Crystal, Functional, Remark, Result
"amorphous Al–La–Sc–Si–O (19.5 at.% Al, 10.2 at.% La, 4.7 at.% Sc, 4.7 at.% Si and 60.9 at.% O)", a learned potential, -, dens. 4.034 g/cm^3; total atomic number density 74.62 atoms/nm³; mean cation coordination number 5.191
amorphous GaGeAsSe (atomic ratio Ga:Ge:As:Se = 16:23:22:39), r2SCAN+rVV10, a learned potential made the glass, dens. 4.787 g/cm^3; modulus of elasticity in tension 33.9 GPa; average number of nearest neighbors per atom 3.16; mean nearest-neighbour bond distance 2.459 Å; formation energy per atom (E_form) -0.230 eV/atom
"amorphous In–Zn–Al–Ga–O (14 at.% In, 12.8 at.% Zn, 9.8 at.% Al, 6 at.% Ga and 57.4 at.% O)", r2SCAN+rVV10, a learned potential made the glass, dens. 5.432 g/cm^3; modulus of elasticity in tension 104 GPa; mean cation coordination number 4.74; mean nearest-neighbour bond distance 1.993 Å; formation energy per atom (E_form) -2.09 eV/atom
amorphous Zr63Mo22N10Cu5, r2SCAN meta-GGA, a learned potential made the glass, dens. 7.179 g/cm^3; average number of nearest neighbors per atom 11.8; mean nearest-neighbour bond distance 3.021 Å; formation energy per atom (E_form) -0.224 eV/atom
"amorphous Ti–Hf–Zr–Al–O (19.9 at.% Ti, 8.4 at.% Hf, 3.4 at.% Zr, 2 at.% Al and 66.3 at.% O)", r2SCAN+rVV10, a learned potential made the glass, dens. 5.653 g/cm^3; modulus of elasticity in tension 134 GPa; mean cation coordination number 5.99; mean nearest-neighbour bond distance 2.005 Å; formation energy per atom (E_form) -3.43 eV/atom
"amorphous Si–P–Al–O (21.9 at.% Si, 8.4 at.% P, 1.9 at.% Al and 67.7 at.% O)", r2SCAN+rVV10, a learned potential made the glass, dens. 2.241 g/cm^3; modulus of elasticity in tension 55.5 GPa; mean cation coordination number 4.03; mean nearest-neighbour bond distance 1.607 Å; formation energy per atom (E_form) -2.77 eV/atom
amorphous Sb30Ge12Te58, r2SCAN+rVV10, a learned potential made the glass, dens. 5.748 g/cm^3; modulus of elasticity in tension 21.1 GPa; average number of nearest neighbors per atom 2.74; mean nearest-neighbour bond distance 2.854 Å; formation energy per atom (E_form) 0.0187 eV/atom
"amorphous Ti–Ta–Lu–O (17.8 at.% Ti, 11.7 at.% Ta, 2.2 at.% Lu and 68.3 at.% O)", r2SCAN+rVV10, a learned potential made the glass, dens. 5.917 g/cm^3; modulus of elasticity in tension 96.7 GPa; mean cation coordination number 5.68; mean nearest-neighbour bond distance 1.970 Å; formation energy per atom (E_form) -3.21 eV/atom